{"compound": "wurtzite AlN", "space_group": "P63mc", "system": "Os incorporated on the Al sublattice, charge +3, spin 1, about C3v symmetry, nucleus: Al with 4 N at 1.85 to 2.00 Å, 3.21 Å from the atom with the most spin, mean of 6 alike", "method": "HSE06", "remark": "the isotropic part lacks core polarization", "principal ²⁷Al hyperfine value (smallest in size) [MHz]": 4.40, "principal ²⁷Al hyperfine value (middle in size) [MHz]": 4.64, "principal ²⁷Al hyperfine value (largest in size) [MHz]": 8.66}
{"compound": "alpha-Al2O3", "system": "F incorporated on the O sublattice next to Zn incorporated on the Al sublattice, charge -1, spin 1/2, about C1 symmetry, nucleus: Al with 6 O at 1.85 to 1.98 Å, 4.71 Å from the atom with the most spin", "method": "HSE06", "remark": "this charge is never the stable one; the isotropic part lacks core polarization", "principal ²⁷Al hyperfine value (smallest in size) [MHz]": 42.1, "principal ²⁷Al hyperfine value (middle in size) [MHz]": 42.2, "principal ²⁷Al hyperfine value (largest in size) [MHz]": 47.0}